| formula | space group | method | result |
|---|---|---|---|
| Ag₅FS₂ | #8 | DFT (r2SCAN) | elastic constant (C44) 8.6 GPa; elastic constant (C55) 23.3 GPa; elastic constant (C66) 10.5 GPa; elastic constant (C15) 14.8 GPa; elastic constant (C25) -10.7 GPa; elastic constant (C35) 16.1 GPa |
| Cs2Hg2I4Br2·H2O | Pc | r²SCAN+rVV10 | energy of formation -1.0 eV per atom |
| NbRu₃Sc₂ | #65 | DFT (r2SCAN) | colour CIELAB (L*) 79; colour CIELAB (a*) 1; colour CIELAB (b*) 1; colour CIELAB (C*) 2 |
| CdF₆MgSn | #149 | DFT (r2SCAN) | mean electron mass 0.67 electron masses |
| CrCuF₅ | #12 | r²SCAN+U | density 3.88 g/cm³ |
| GaPt₂Sr₂ | #15 | DFT (r2SCAN) | elastic constant (C11) 122 GPa; elastic constant (C12) 50.6 GPa; elastic constant (C13) 60.7 GPa; elastic constant (C22) 105 GPa; elastic constant (C23) 48.9 GPa; elastic constant (C33) 117 GPa |
| Pr3SbO7 | Cmcm | DFT (r2SCAN) | mean electron mass 0.57 electron masses |
| CmBr₃ | #63 | r²SCAN+rVV10 | mean electron mass 10.00 electron masses |
| Cs₃CuF₉Hg₂ | #12 | DFT (r2SCAN) | energy of formation -2.2 eV per atom |
| Na2BaMg(PO4)2 | P-3 | DFT (r2SCAN) | bulk modulus 88 GPa |
| AgPSe4 | C2/c | r²SCAN+rVV10 | electron mass within layers 1.1 m_e; electron density of states mass 1.5 m_e; effective density of conduction states at 300 K 4.8e+19 per cm³; distance to the next conduction band 0.83 eV; hole mass 0.60 m_e; hole mass within layers 0.70 m_e |
| B₂Ba₂CuO₆ | #12 | r²SCAN shifted to the HSE06 gap | onset of direct absorption at 1 per μm 3.95 eV; calculated onset above band gap 0.08 eV; onset of direct absorption at 10 per μm 3.95 eV; direct absorption at 589 nm 0.00 per μm; efficiency of an ideal solar cell 0.5 μm thick by direct absorption 0.0 % |
| Rb4ClF3 | Cmmm | r²SCAN+rVV10 | electrons per atom (filled shells, Rb 4p) 6.0; band centre from the valence band top (filled shells, Rb 4p) -7.92 eV; electrons per atom (filled shells, Cl 3p) 5.8; band centre from the valence band top (filled shells, Cl 3p) -0.33 eV; electrons per atom (filled shells, F 2p) 5.8; band centre from the valence band top (filled shells, F 2p) -0.65 eV |
| Co₃NiPt₄ | #139 | DFT (r2SCAN) | calculated band gap 0.0 eV |
| Ca2GaBiAs | P21/m | r²SCAN+rVV10 | mean Bader basin volume (Ca) 15.6 Å³; mean Bader basin volume (Ga) 25.4 Å³; mean Bader basin volume (Bi) 47.8 Å³; mean Bader basin volume (As) 37.1 Å³ |
| MnPd₇Te₂ | #139 | DFT (r2SCAN) | unscreened plasma energy of free electrons 3.65 eV; least unscreened plasma energy over polarisations 3.49 eV; plasmonic quality −ε1/ε2 at 633 nm 0.25; sunlight absorbed by an opaque piece 39 %; daylight through a 10 nm film 21 %; width of hyperbolic range 0.00 eV |